| Compound | Case | Theory | Remark | Mean nearest-neighbor distance of Se [Å] | Shortest nearest-neighbor distance of Se [Å] | Longest nearest-neighbor distance of Se [Å] | Displacement of Se from the lattice site [Å] | Mean nearest-neighbor distance of the replaced atom in the undoped host [Å] | Mean linear lattice strain if the cell were freed [%] |
|---|---|---|---|---|---|---|---|---|---|
| R3m phase of InGaZnO$_4$ with selenium impurities occupying 1.56% of the oxygen lattice sites (7.7×10²⁰ per cm³) | crystal with Ga and Zn in separate layers, periodic array of neutral dopants, site beside 1 Ga and 3 Zn, at the undoped r2SCAN lattice, site symmetry 3m | r2SCAN | not checked against measurements; another form is close in energy, and other methods may prefer it | 2.340 | 2.328 | 2.376 | 0.25 | 1.988 | 0.389 |